First-principles data

| crystal | symmetry | functional | energy above this phase of the most stable alternative polymorph from a structure search [meV/atom] |
|---|---|---|---|
| calcite-type AlBO$_{3}$ | R$\bar{3}$c, rhombohedral | the learned potential PET-MAD | 42 |
| GdScWO$_{6}$ | P321, trigonal | a search for other structures (r2SCAN+U, from learned potentials' guesses) | 31 |